Simulation summary

Compound & Symmetry & System & Theory & Remark & Result \\
\hline
Cs$_{2}$KHSe$_{2}$O$_{8}$ & C2/m & - & DFT (PBEsol) & - & electron band mass 0.57 m_0 \\
delta-AuSn & P6$_{3}$/mmc & Bi on the Au site (Bi$_{Au}$), substituted fraction x = 1/16 & r2SCAN meta-GGA & - & a 4.390 Å; cell length c 5.677 Å; mean dopant–neighbour distance over the 8 closest atoms 3.054 Å; relative change in volume per atom 2.869 % \\
La$_{2}$Ni$_{4}$Sb$_{2}$CN & C2/m & - & DFT-LDA & - & N(E) within ~0.4 eV of E$_{F}$ 0.734 states/eV per atom \\
AgCrTiS$_{4}$ & P2/m & neutral Cr self-interstitial (Cr$_{i}$), 28-atom host supercell & r2SCAN+rVV10 & doubtful: the moment doesn't fit the electron count, so bands are partly filled on this k-mesh & net spin magnetization integrated over the cell 16.27 μ_B; maximum spin magnetic moment on a single atom 3.764 μ_B \\
palmierite-type Ba$_{3}$V$_{2}$O$_{8}$ & - & Rb on the Ba site (Rb$_{Ba}$) (6-fold site), substituted fraction x = 1/6 & OFR2 & doubtful: it includes the strain energy of another functional's geometry & ΔE$_{sub}$ 5.3 eV \\
Mo$_{3}$Pb & Pm$\bar{3}$n & - & DFT (PBEsol) & - & calculated bandgap energy 0.0 eV \\
MgPdGa (10$\bar{1}$0) & P$\bar{6}$2m & film 21.3 angstroms in thickness & SOGGA & doubtful: it includes the strain energy of another functional's geometry & surface formation energy 1.3 J/m^2 \\
Ag$_{4}$Cu (110) & P4/mmm & film 4.0 angstroms in thickness & DFT (PBEsol) & doubtful & N(E) within ~0.2 eV of E$_{F}$ 0.440 states/eV per atom \\
Bi$_{2}$InS$_{4}$Cl & C2/m & Pb on the Bi site (Pb$_{Bi}$), substituted fraction x = 1/6 & DFT (PBEsol) & doubtful & net spin magnetization integrated over the cell 0.389 μ_B; maximum spin magnetic moment on a single atom 0.047 μ_B \\
YbPb (110) & P4/mmm & film 5.0 angstroms in thickness & MVS & - & vacuum work function 2.7 eV \\
Y$_{6}$Sn$_{3}$N$_{2}$ & I4/mmm & - & SevenNet-0 (machine-learned potential) & - & second-order elastic constant C$_{44}$ 10.81 GPa; maximum phonon frequency at Γ (simulation cell) 451.6 cm-1; ν$_{VRH}$ 0.377; longitudinal acoustic velocity (polycrystalline average) 4.142 km/s; transverse elastic wave velocity in the polycrystal 1.841 km/s; Debye temperature Θ$_{D}$ from the average sound velocity 211.5 K \\
HfCu$_{4}$Al & F$\bar{4}$3m & - & r2SCAN meta-GGA & - & N(E) within ~0.4 eV of E$_{F}$ 0.413 states/eV per atom \\
La$_{2}$PdAgGe$_{2}$ & P$\bar{6}$m2 & Au on the Ag site (Au$_{Ag}$), 25% Au-doped & r2SCAN meta-GGA & - & a 4.413 Å; cell length c 8.452 Å; mean dopant–neighbour distance over the 3 closest atoms 2.546 Å; relative change in volume per atom -0.119 % \\
Fr4OCl2 & - & (100) film, about 14 Å thick (on the ordered crystal's own axes), with Rb for the outermost Fr & DFT (PBEsol) & - & E$_{vac}$ − E$_{CBM}$ 1.8 eV \\
BaBi$_{4}$O$_{6}$Br$_{2}$ & I4/mmm & neutral O self-interstitial (O$_{i}$), 26-atom host supercell & HSE06+D3(BJ) & - & N(E) within ~0.4 eV of E$_{F}$ 0.058 states/eV per atom \\
chalcopyrite AgGaTe$_{2}$ & - & Li on the Ag site (Li$_{Ag}$), substituted fraction x = 1/8 & r2SCAN meta-GGA & - & a 6.368 Å; cell length c 12.08 Å; mean dopant–neighbour distance over the 4 closest atoms 2.753 Å; relative change in volume per atom -0.291 % \\
B3N2As & P3m1 & neutral N vacancy (site 3 of 4), 48-atom cell, from the pure elements & DFT (PBEsol) & - & formation energy 6.0 eV \\
MgCd5HgTe7 & P1 & neutral Hg-on-Cd antisite (site 2 of 5), 28-atom cell & r2SCAN meta-GGA & - & calculated largest gap near E$_{F}$ 0.966 eV; calculated highest occupied to lowest unoccupied eigenvalue gap 0.966 eV \\
Ba3Hf3As2P4 & P-1 & - & DFT (PBEsol) & - & calculated bandgap energy 0.0 eV \\
Zr12C6AsP2Se3 & P-62m & - & r2SCAN+SOC & - & formation energy per atom -1.3 eV/atom \\
MgIrRhAl & F-43m & (110) surface, 8.5 Å film & HSE06 hybrid DFT & - & vacuum work function 4.4 eV \\
Sc4InC2S & P-6m2 & - & PET-OMat-S (machine-learned potential) & - & formation energy per atom -1.0 eV/atom \\
SrCaMg$_{4}$Al$_{4}$N$_{8}$ & P1 & - & DFT (PBEsol) & - & electron band mass 0.28 m_0 \\
Ca$_{3}$Pt$_{7}$Al$_{2}$ & C2/m & - & BLYP & - & N(E) within ~0.4 eV of E$_{F}$ 0.420 states/eV per atom \\
Sn$_{2}$Se$_{3}$ (001) & Pnma & film 14.3 angstroms in thickness & HSE06 hybrid DFT & - & calculated lowest direct bandgap 1.081 eV \\
W$_{2}$IrRh & I4/mmm & neutral antisite W on the Rh sublattice (W$_{Rh}$), relative to the pure elements, supercell of 32 atoms & DFT (PBEsol) & - & formation energy 1.5 eV \\
MoW$_{2}$Ni$_{3}$P$_{3}$ & Amm2 & - & MACE-MPA-0 (machine-learned potential) & - & transverse elastic wave velocity in the polycrystal 2.875 km/s; Debye temperature Θ$_{D}$ from the average sound velocity 419.3 K \\
La6GeTe5 & C2/m & (010) surface, 13.5 Å film & HSE06 hybrid DFT & - & vacuum work function 2.8 eV \\
AgCuSb & I4/mmm & - & r2SCAN meta-GGA & - & a 4.227 Å; cell length c 12.66 Å; ρ$_{calc}$ 8.610 g/cm3; mean distance to the closest neighbouring atom 2.726 Å; smallest interatomic separation 2.713 Å \\
Y$_{2}$Hf$_{2}$N$_{3}$ (001) & C2/m & film 5.5 angstroms in thickness & EV93 & - & N(E) within ~0.2 eV of E$_{F}$ 0.756 states/eV per atom \\
H$_{2}$MnOCl$_{2}$ & Pnma & N on the O site (N$_{O}$), substituted fraction x = 1/8 & HSE06 hybrid DFT & doubtful: it includes the strain energy of another functional's geometry & ΔE$_{sub}$ 4.0 eV \\
SnGe$_{2}$SiO$_{8}$ & P2/m & Sb on the Ge site (Sb$_{Ge}$), substituted fraction x = 1/8 & TASK & - & calculated largest gap near E$_{F}$ 3.009 eV; calculated highest occupied to lowest unoccupied eigenvalue gap 0.000 eV \\